First-principles data

Calculations on a Zn atom (bonded to 4 O at 1.92 to 2.03 Å) in amorphous mixed oxide of indium, gallium and zinc in the atomic proportions 3:1:1 (no defects, quench #1) with r2SCAN meta-GGA (remark: such values missed their lab check; a learned potential made the glass) yield a ⁶⁷Zn NMR quadrupolar coupling parameter C_Q of 14.3 MHz and a quadrupolar asymmetry parameter ηQ of 0.41. With RPBE//r²SCAN+rVV10, we obtain for the reaction SnCl2(g) → SnCl2* (addition to dangling bonds; the Sn atom bridges the two sites) at the two atoms of one dimer (bare Ge and bare Ge) on otherwise passivated Si(001)-(2×1):H surface (2.36 nm² surface cell) (remark: not checked against measurements; one of the step's bonds has already formed) an E(pre-reaction complex) − E(surface) − E(gas-phase reactant) of -0.15 eV. Calculations on the reaction MoCp(CO)2* → MoCp(CO)* + CO* on Mo(110) with RPBE//rev-vdW-DF2 (remark: this method puts whole depositions too far uphill; close to its periodic image, so may depend on the cell's size) yield a ΔrE for separately adsorbed species of 1.12 eV. With harmonic transition-state theory on r²SCAN+rVV10//rev-vdW-DF2, we obtain for the dissociation of adsorbed CH3CH2CH2CH2 into adsorbed CH3CH2CHCH2 and H on Ru(0001) (remark: the same calculation in rev-vdW-DF2 missed its lab check on barriers) a decadic logarithm of the forward rate coefficient in s⁻¹ at 200 °C of 13.0, a decadic logarithm of the forward rate coefficient in s⁻¹ at 300 °C of 13.1, a decadic logarithm of the forward rate coefficient in s⁻¹ at 400 °C of 13.0 and a log10 of the reverse reaction rate per site in s⁻¹ at unit coverages and 300 °C of 6.8. Calculations on a single Ir adatom at an A-type step on Ir(111) with 50% Zn in the edge row, at every other site with RPBE (remark: the adatom is metastable, as it's lower once it enters or rearranges the surface; the added element's arrangement is assumed) yield an energy change for attachment to the step from the lower terrace, relative to the terrace site of -1.208 eV. Calculations on the reaction TiClBr3(g) + e⁻ → TiBr3⁺(g) + Cl⁻(g) + e⁻ with ωB97M-V//ωB97X-D3(BJ) (remark: not checked against measurements) yield a 0 K thermochemical threshold energy of 8.96 eV. Calculations on an O atom (bonded to 3 Ga; 3.85 Å from the defect) at an O vacancy (charge 0; the missing O was bonded to 3 Ga; nearest metals Ga at 1.7 Å, Ga at 1.9 Å, Ga at 3.1 Å, Ga at 3.2 Å and Ga at 3.7 Å) in Ga2O3 (amorphous) with LAK on r²SCAN geometries (remark: such values missed their lab check; a learned potential made the glass; includes a lasting rearrangement of the glass) yield a ¹⁷O quadrupole coupling C_Q (eQV_zz/h) of 5.62 MHz. With ωB97M-V/SMD//B3LYP-D4, we obtain for the aqueous cleavage of the Ge-O bond of GeH2(GeH3)-OH (a cluster model of germanium) by HF with H3O⁺ (associative reaction path, 1 M etchant as a preformed complex, 3 added explicit waters) (remark: this method missed its lab check; no saddle was found, so a constrained structure stands in for it) a ΔG(isolated reactants → transition state 2) for cleavage of the Ge–O bond at 25 °C of 10.9 kJ/mol. With unimolecular rate theory on PBE0-D3(BJ), we obtain for gaseous SiClI3 (10 Pa in 100 Pa of N2) (remark: the same calculation in ωB97M-V missed its lab check on main-group rates) a log10 of an upper bound on the total one-step unimolecular decomposition rate in s⁻¹ at 100 °C of -21.5, a log10 of an upper bound on the total one-step unimolecular decomposition rate in s⁻¹ at 200 °C of -14.0, a log10 of an upper bound on the total one-step unimolecular decomposition rate in s⁻¹ at 300 °C of -9.3, a log10 of an upper bound on the total one-step unimolecular decomposition rate in s⁻¹ at 400 °C of -6.0 and a lower bound on the temperature at which the total one-step unimolecular decomposition rate reaches 0.01 s⁻¹ of 595 °C. With RPBE//rev-vdW-DF2, we obtain for the reaction Ni(CH2CHCH2)(Cp)* → Ni(cyclo[CCHCHCHCH])(CH2CHCH2)* + H* on Ni(111) an Ea,app (from the gas-phase reactant) of 0.96 eV. With r2SCAN meta-GGA, we obtain for Si at the coincidence interface of Cu(111) with N-terminated TiN(111) (one solute atom per 0.66 nm², matched at 4:3 surface cells, rotated by 30°, TiN strained by -2.4% and -2.4%) (remark: not checked against measurements; an idealized interface, with no sites tried inside the TiN) a surface segregation energy, substitutional solute in bulk Cu to the Cu fracture surface, negative if bound of -0.44 eV. Calculations on Al-for-Ti substitution in the TiN(001)/a-HfO2/TiN(001) stack (in the interfacial atomic layer of the electrode at interface 1, 5 N and 1 O nearest neighbours, areal density 8.6×10¹³ cm⁻²) with LAK (remark: one site in one model) yield a Bader charge on Al of 2.56 e. Calculations on an In atom (bonded to 5 O; 2.22 Å from the defect) at an O vacancy (charge +2; the missing O was bonded to 2 In and 2 Zn; nearest metals In at 2.0 Å, In at 2.2 Å, Zn at 2.7 Å, Zn at 3.2 Å and Zn at 3.7 Å) in amorphous mixed oxide of indium, gallium and zinc in the atomic proportions 1:3:2 with r2SCAN meta-GGA (remark: such values missed their lab check, which had only other elements; a learned potential made the glass) yield a ¹¹⁵In C_Q of 346 MHz and a quadrupolar asymmetry parameter ηQ of 0.24. Calculations on the aqueous cleavage of the Si-O bond of Si(OH)3-OSiH3 (a cluster model of SiO2) by HF2⁻ with NH4⁺ (3 further explicit waters, etchant at 1 mol/L, its parts already together, associative path) with ωB97M-V/C-PCM//B3LYP-D4 (remark: this method missed its lab check; in ωB97M-V/SMD it lies below a neighboring minimum, so is no barrier from that side) yield a ΔG‡(TS2, H transfer) measured from the separated reactants at 25 °C of 32.1 kJ/mol. With r2SCAN meta-GGA, we obtain for an interstitial H atom (H(i)) in CoSi2 (Fm-3m) a relaxation volume in a 192-site supercell of 2.4 Å³, a d_min(defect–Co) of 1.45 Å and a Bader charge on the H point-defect atom of -0.30 e. With PBE0-D3(BJ)/SMD//B3LYP-D4 with no outer waters, we obtain for the reaction [Ru(H2O)6]²⁺ + NH3 ⇌ [Ru(NH3)(H2O)5]²⁺ + H2O in aqueous solution (remark: the same calculation in ωB97M-V/SMD missed its lab check; the method's mean absolute error on like measurements is 8.8 log units) a log stability constant (log₁₀ K) at 25 °C of 11.1.